1. bare (-111) surface of monoclinic ZrO2, Cl atom (in Cl3Ge; bonded to Ge) of reacted GeCl4 (split into Cl3Ge (on O and Zr) and Cl (on Zr)), surface coverage 0.75 nm⁻²: r2SCAN ΔSCF on r2SCAN+rVV10 geometries (remark: its lab check passed, but had no case like this; other products may be lower) binding energy E_b of the chlorine 2p3/2 level with respect to the vacuum level of the surface without adsorbates (calibrated to one measured line) 205.48 eV
2. reaction Ti(cyclo[CCHCHCHCHCH])(C6H6)* → Ti(C6H6)* + cyclo[CCHCHCHCHCH]* on Si-terminated TiSi(210) (axes b < c < a): optB88-vdW//rev-vdW-DF2 (remark: this method puts whole depositions too far uphill; an adsorbate's ring lies on the surface, and has nearly left its metal) ΔE of reaction with adsorbates at infinite separation -0.07 eV
3. intermetallic TiAl3 [I4/mmm, #139], bound He–vacancy pair, with the vacancy on the Ti site,, He in 12-fold Al coordination: r²SCAN (remark: rough, from a coarse k-mesh) V_rel 0.9 Å3
4. ZnO, layered hexagonal, buckling suppressed by constraint, La dopant on 12.5% and compensating V_cation on 6.25% of cation sites, zero pressure, one Zn39La6O48 SQS: HSE06 on r2SCAN+rVV10 geometries (remark: this method missed its lab check) calculated E_g (counting any defect levels) 2.79 eV
5. V2N (vanadium nitride) [P-31m, #162], diffusion of interstitial F, along the fastest axis, parallel to the (001) plane, HF and H2 partial pressures of 1 bar each, dilute-solution approximation, compound formation neglected: RPBE + harmonic transition-state theory on rescaled r2SCAN geometries and vibrations (remark: not checked against measurements; reaching this path from the most stable site may cost more) log10 permeability in atoms/(m·s) at 100 °C -27.2, log10 permeability in atoms/(m·s) at 400 °C -7.5, log10 permeability in atoms/(m·s) at 800 °C 1.7
6. bare θ-TaN(0001), ending in Ta, ordered monolayer of the phosphonic acid C4H11O3P (R-PO(OH)2 → RPO3H* + ½ H2, R = butyl), 4.48 molecules per nm², 1 per cell: rev-vdW-DF2 (remark: this kind of calculation missed its lab check) monolayer thickness d between the uppermost atoms of the uncoated substrate and of the molecules, neglecting H 7.3 Å
7. extra Ga atom in densified amorphous SiO2, in the 0 charge state, mean over the most stable site of each cell: DD-PBE0 on r2SCAN geometries (remark: not checked against measurements; the glass is a bond-switching model) solution energy (atomic Ga reference) 0.09 eV
8. Sn impurity at the hcp-Ru Σ13(31-40)[0001] STGB, Ru substitutional site, 2.5 Å off the boundary plane, 1 solute/0.83 nm²: r²SCAN (remark: this method missed its lab check) segregation energy relative to a substitutional site in bulk Ru (negative = favorable segregation) -0.55 eV